Within DFT-HSE06, a cerium atom occupying a lanthanum lattice site (19-fold site) in Ti<sub>2</sub>La<sub>2</sub>SiO<sub>9</sub> in C2/m, No. 12 (1 in 4) (remark: doubtful: it includes the strain energy of another functional's geometry) is found to have a substitution energy of -0.44 eV.

In4AlAsSb4 in Imm2 was studied in DFT-PBEsol, where its Hill shear modulus equals 22.86 GPa, its Young's modulus (Voigt–Reuss–Hill average) equals 59.00 GPa, its Hill-averaged Poisson ratio equals 0.290, its empirically predicted hardness H<sub>V</sub> equals 3.453 GPa, its polycrystalline longitudinal sound velocity equals 3.780 km/s and its S-wave velocity of the polycrystalline material equals 2.055 km/s.

A bromine atom occupying an oxygen lattice site (site 2 of 4) in SiO<sub>2</sub> (silicon dioxide) in Cc, No. 9 (1 in 24) was studied in DFT-r2SCAN, where its substitution energy equals 6.20 eV.

Within DFT-r2SCAN, a phosphorus atom occupying a germanium lattice site in MgCaGe in P4/nmm, No. 129 (1 in 8) is found to have a calculated largest gap near E<sub>F</sub> of 0.401 eV and a calculated gap between the highest occupied and lowest unoccupied levels of 0.000 eV.